crystal & space group & system & method & remark & result \\
\hline
amorphous SiO2 with 4.1 OH per nm², carrying the product of O-H* + Ru(C6H6)(chd) → O-Ru(C6H6)(chd·H)* & - & reaction Ru(C6H6)(chd·H)* + H2 → RuH(C6H6)* + chd·H2, A = 1.45 nm² per cell & rev-vdW-DF2//r2SCAN+rVV10 & not checked against measurements; a lower path may exist; one patch of a glass that a learned potential made; the precursor's own reaction is doubtful; the reference surface relaxed to a lower form; the slab has a lower form & Ea from the adsorbed state 1.23 eV; ETS relative to the separated reactants 1.15 eV \\
deprotonation of [WO2(C2H4NO2)(OH)(H2O)] to [WO2(C2H4NO2)(OH)2]⁻ and H⁺ in aqueous solution & - & ligand, in any protonation state: glycinate & ωB97M-V/SMD//B3LYP-D4 with no outer waters and a literature proton hydration energy & this method missed its lab check; the method's mean absolute error on like measurements is 4.1 log units & pK_a at 25 °C 0.3; standard reaction free energy ΔG° at 25 °C 2.0 kJ/mol \\
the gas-phase dissociative electron attachment e⁻ + GaCl2 → GaCl + Cl⁻ & - & - & PBE0-D3(BJ)//ωB97X-D3(BJ) & not checked against measurements & thermochemical threshold Eth(0 K) -1.41 eV \\
*CH3CH(CH2)CH3 → *CH3C(CH2)CH3 + *H on the Al/Ir-terminated IrAl(110) facet & - & - & harmonic transition-state theory on RPBE//rev-vdW-DF2 & - & log10 kf(200 °C) in s⁻¹ 7.6; log10 kf(300 °C) in s⁻¹ 8.6; log10 kf(400 °C) in s⁻¹ 9.3; log₁₀(k_−1/s⁻¹), reverse step, per site with θ = 1 for each reacting adsorbate, T = 300 °C 4.9 \\
gaseous tBuOH & - & name: tert-butanol & ωB97X-D3(BJ) & - & length of the C–H bond 1.101 Å; shortest carbon–carbon bond length 1.526 Å; largest bonded C–C distance 1.532 Å; length of the C–O bond 1.437 Å; length of the O–H bond 0.964 Å \\
the aqueous cleavage of the Si-H bond of Si(BH3⁻)(SiH3)(OH)-H (a cluster model of silicon with boron) by OH⁻ & - & 3 further explicit waters, etchant at 1 mol/L, associative path & ωB97M-V/C-PCM//B3LYP-D4 & this method missed its lab check; continuum solvation is poor at so high a charge & free energy of activation ΔG_act (25 °C, max. rise from reactants or any prior minimum) 74.6 kJ/mol; base-10 logarithm of the per-bond Eyring rate in s⁻¹ at 25 °C and an etchant concentration of 1 mol L⁻¹ -0.3 \\
TiN(111), with a full layer of O in the places of the next N, and H on one O in three & - & reaction O-H* + MoCl5 → O-MoCl4* + HCl at a full inhibitor layer of trimethoxy(propyl)silane (bound by Si(nPr)(OMe)3 + H* → SiC5H13O2* + CH4O; 1.8 per nm²), less one molecule per cell,, 1.62 nm² cell & rev-vdW-DF2//r2SCAN+rVV10 & not checked against measurements; the adsorbed precursor is ionized, so this holds only at about one per cell & Ea from the adsorbed state 0.85 eV \\
NiO (nickel monoxide) & R-3m & - & r2SCAN+rVV10//rev-vdW-DF2 & not checked against measurements; open d shells are described poorly without a U & ΔfH at T = 298 K, harmonic, referenced to Ni(s) + O2(g) at p(O2) = 1 bar -1.253 eV/atom \\
β-Si3N4(10-10) with 4.5 NH2 and 4.5 NH per nm² & - & band of the antisymmetric N-H stretch of hydrogen-bonded NH2 bonded to Si (6 modes per cell), 1.3 nm² cell & DFT (PBEsol) & not checked against measurements; rough, from few k-points & total in-plane IR intensity per cell (both components added) 190 km/mol \\
fcc Ir(100) under a thin melt-quenched Si3N4 layer & - & layer of 47 atoms per nm², mean of 2 samples, 118 Å² surface cell & r2SCAN + Boltzmann transport & this method missed its lab check; a learned potential made the layer & diffuse scattering fraction 1 - p (0 for specular scattering) 0.887; excess resistivity × film thickness per surface, thick-film limit 6.57 μΩ cm nm \\
pseudomorphic Al on Ti(0001) & - & - & r2SCAN+rVV10 & - & ε∥ vs. own fcc (111) (+ tensile, − compressive) 3.8 % \\
O at the Σ17 (530)[001] symmetric tilt grain boundary in bcc Mo & - & interstitial, 3.46 solute atoms per nm² & DFT (r2SCAN) & the solute changed the boundary's structure & nearest-neighbor O-Mo distance (shortest) 2.07 Å; oxygen solute charge by Bader partitioning -1.25 e; change in grain boundary normal expansion with respect to the clean boundary 0.24 Å \\
decomposition of adsorbed CH2NC to adsorbed CH2 and adsorbed CN on Al/Co-terminated CoAl(110) & - & - & optB88-vdW//rev-vdW-DF2 & not checked against measurements & energy of reaction with all species adsorbed separately -0.32 eV \\
amorphous InGaZnO4 of low density (5.24 g/cm³) & - & Zn atom (bonded to 3 O; 3.58 Å from the defect) at interstitial H (charge -1; as a hydroxyl; nearest metals Ga at 2.5 Å, Ga at 2.7 Å, In at 2.7 Å, Ga at 3.3 Å and Zn at 3.3 Å) & LAK on r2SCAN geometries & such values missed their lab check; a learned potential made the glass; metals trap two of the electrons, and in HSE06 such forms are almost never as stable as charge +1; includes a lasting rearrangement of the glass & nuclear quadrupole coupling constant C_Q of ⁶⁷Zn 54.8 MHz \\
polar orthorhombic (Pca21) ZrO2 with 6.25% Si on the cation sites, the dopants filling adjacent cation planes in turn, normal to the b axis & - & σ = 0, Zr30Si2O64 supercell & DFT (r2SCAN) & - & average clamped static dielectric constant 29.7; ε11^S (static, a = long axis) 21.3; static relative permittivity εr along the b axis at constant strain 31.0; ε33^S (static, polar axis c) 36.7 \\
(2×1)-reconstructed Si0.5Ge0.5(100) surface with each dimer atom capped by a single H & - & band of the antisymmetric C-H stretch of CH3 bonded to N (the higher in wavenumber of 2 such; 3 modes per cell) at the reacting site after the step Si-H* + Hf(NMe2)4 → Si-Hf(NMe2)3* + HNMe2, in-plane cell area of 1.2 nm² & rev-vdW-DF2 & one random arrangement of the alloy; the product may have lower forms & mean internuclear distance r of the bonds taking part in the stretch 1.102 Å \\
zinc-blende GaP & F-43m & As on Ga's site, neutral, 1e20 defects/cm³ & HSE06 (partly with r2SCAN force constants) + T-matrix and Boltzmann transport & the same calculation in r2SCAN missed its lab check; from a small supercell, whose images affect the defect strongly; the force constants are rough & mode-averaged phonon scattering rate at 0.5 THz due solely to defect-induced mass disorder 5e-05 ns⁻¹; mode-averaged phonon scattering rate at 1 THz due solely to defect-induced mass disorder 0.00091 ns⁻¹; mode-averaged phonon scattering rate at 1.5 THz due solely to defect-induced mass disorder 0.0059 ns⁻¹; mode-averaged phonon scattering rate at 2 THz due solely to defect-induced mass disorder 0.029 ns⁻¹; mode-averaged phonon scattering rate at 3 THz due solely to defect-induced mass disorder 0.52 ns⁻¹ \\
initially bare Si(100), with buckled dimers (p(2×2)), after adsorbing 6.8 H per nm² & - & reaction 1/2 H2(g) → H(surface), 1.18 nm² cell & r2SCAN+rVV10 & this method missed its lab check on metals & mean energy change of the reaction on going from zero to this coverage -1.08 eV; mean energy change of the reaction on going from 5.1 nm⁻² to this coverage -1.11 eV \\
Ir(111): Ir(C2H4)2(acac)* -> Ir(C2H4)2* + acac* & - & acac: acetylacetonate & RPBE//rev-vdW-DF2 & this method puts whole depositions too far uphill & energy of reaction with all species adsorbed separately -0.75 eV \\
bare Cu(111) & - & ordered monolayer of the phosphonic acid C12H27O3P (R-PO(OH)2 → RPO3* + H2, R = dodecyl) & rev-vdW-DF2 & not checked against measurements; a small difference, which magnifies errors; at one density or more, includes a rearrangement of the surface; at one density or more, without spin, though the layer may be magnetic & energy change per molecule added on taking the packing density from 4.55 to 5.21 per nm² (negative if energy is released) 1.6 eV \\
W at the Ru/TiN coincidence phase boundary, (0001) plane of Ru against the Ti-terminated (111) plane of TiN & - & one solute per 1.01 nm² of interface, lattice-matched at 16:13 surface cells with a 13.9° twist, mismatch strain of 0.3% and 0.3% taken up by TiN & DFT (PBEsol) & not checked against measurements; an idealized interface, with no sites tried inside the TiN & impurity segregation energy from substitutional solution in bulk ruthenium, energetically most favourable site (negative if bound) -0.11 eV \\
the aqueous reaction H2O + GeH(GeH3)3 → H2 + Ge(OH)(GeH3)3 & - & undissociated molecules at 1 mol/L in pure water, no explicit solvent & ωB97M-V/C-PCM//B3LYP-D4 & checked against only a few measurements & Gibbs free energy change for the reaction at 25 °C 7.8 kJ/mol \\
chlorinated (-111) facet of m-HfO2 carrying 9.2 Cl per square nanometre & - & reaction Hf(NMe2)4* → Hf vacancy + Hf(NMe2)4(g) at a top Hf atom (originally bonded to 4 O and 3 Cl), surface area of 1.31 nm² per cell & rev-vdW-DF2//r2SCAN+rVV10 & not checked against measurements; a state may be metastable; includes the strain of a crowded layer; may include a rearrangement of the surface & etch product desorption energy 0.81 eV \\
gas-phase reaction in which CH3CH2I adds oxidatively to the acetylacetonato complex Rh(acac)(CO) to produce Rh(C2H5)(acac)I(CO) & - & acac: acetylacetonate & r2SCAN-D4//ωB97X-D3(BJ) & the same calculation in ωB97M-V missed its lab check on transition metals' reaction enthalpies & ΔHr(T = 298 K) -192.7 kJ/mol \\